formula  symmetry  system  method  result  measured
A15 Ti3Au  -  Pt_{Au} defect, on 1 of 8 sublattice sites  DFT-r2SCAN  density of states within about 0.4 eV of the Fermi level 1.028 states/eV per atom  -
InGa2N3  P3m1  -  PBE+D3(BJ)  theoretical widest gap near the Fermi level 0.269 eV; theoretical gap between filled and empty levels 0.269 eV  -
(1 1 0) Pb3S2Se surface  I4/mmm, #139  12.2 Å thick  DFT (LDA)  theoretical smallest direct gap 1.024 eV  -
titanium(IV) oxide-B  -  -  DFT-r2SCAN  energy of formation -3.37 eV per atom  TiO2 (rutile, P42/mnm): formation enthalpy = -944 kJ/mol, or -3.261 eV/atom (298 K)
(1 0 0) double perovskite LiSr2ReO6 surface  I4/m, #87  11.0 Å thick  DFT-PBEsol  electron affinity 4.92 eV  -
GeSi2N4  Pm, #6  C_{N} defect (site 3 of 8), on 1 of 16 sublattice sites  HSE06@PBE  theoretical widest gap near the Fermi level 2.933 eV; theoretical gap between filled and empty levels 2.064 eV; net spin moment of the cell 1 μB; largest spin moment on one atom 0.236 μB  -
ordered Mg0.25Zn0.75SiN2  P1, #1  -  DFT-r2SCAN  hole mass (harmonic mean over directions) 1.165 m_e  -
Y2PBrCl2  Pmmm  -  DFT-PBEsol  energy of formation -1.73 eV per atom  -
(0 0 1) Sc2AlN3 surface  Immm, #71  4.6 Å thick  DFT-PBE  surface energy 2.93 J/m²  -
tantalum disulphide (TaS2)  -  isolated sheet  DFT-PBEsol  lattice constant a 3.297 Å; mean distance to the nearest neighbour 2.460 Å; height between the outermost atoms 3.118 Å; mean distance from S to its 3 nearest neighbours 2.460 Å  -
ordered PtPdGe0.5Si1.5  Pm, #6  Bi_{Si} defect (site 3 of 3), ε_biaxial = -1.6%, strain plane (001) in the ordered-cell basis, Bi doping level 16.7%  DFT-PBE  density of states within about 0.4 eV of the Fermi level 0.371 states/eV per atom  -
(10-10) ordered Mg0.5Zn0.5O surface  R-3m, #166  5.3 Å thick  DFT (LDA)  electron affinity 4.34 eV  -